Computed values

Compound  Symmetry  System  Method  Remark  Result
tetragonal CrMnPd6  P4/mmm  Fe on the Mn site (Fe_Mn), substitution level 1/4  DFT-r2SCAN  -  unit-cell parameter a 3.888 Å; cell length c 7.793 Å; mean dopant-site bond length (CN = 12) 2.736 Å; ΔV/V (per-atom volumes) -0.432 %
orthorhombic SnGeSi (010) surface  Imma  8.4 Å thick hydrogen-passivated film  DFT-PBEsol  -  E_vac − E_VBM 4.01 eV
MgZn7S4Se4  P3m1  I substituting for Se (site 3 of 4), 25% I  DFT (LDA)  doubtful  net spin magnetization integrated over the cell 0.236 μ_B; max. atomic spin moment ms 0.119 μ_B
IrPtSn4  P4/mmm  Ni substituting for Ir, 1 in 4  DFT-PBEsol  -  substitution energy 0.54 eV